Computed values

| crystal | symmetry | system | method | Bader charge of Zr (ground state) [e] | change in the Bader charge of Zr (from the perfect crystal) [e] |
|---|---|---|---|---|---|
| monoclinic ZrO₂ | P2₁/c, monoclinic | C_O defect, charge -2, on the O site with 4 Zr at 2.15 to 2.27 Å, atom: Zr with 6 O at 2.09 to 2.30 Å and 1 C at 2.12 Å, 2.1 Å from the defect | r²SCAN | 2.49 | -0.17 |